Calculated properties

Calculations on Sr4MgO5 in I4/mmm with DFT (PBEsol) yield a lowest optical phonon frequency at Γ (imaginary shown as negative) of -220.3 1/cm, an ε∞ (isotropic average) of 3.887, a zero-frequency electronic refractive index (directional average) of 1.972 and a signed birefringence (nε − nω) of -0.002.